Simulation summary

tetragonal LiCaO2 [P4/mmm] by PBE+D4 -> average volume per atom 11.7 A^3/atom
tetragonal In4Te2SeS [I-4m2], biaxially strained by +4.5% in the (001) plane by PBEsol -> electronic DOS in a window of about ±0.2 eV centered on the Fermi energy 0.407 states/eV per atom, average in-plane normal stress (+ tensile, − compressive) 3.042 GPa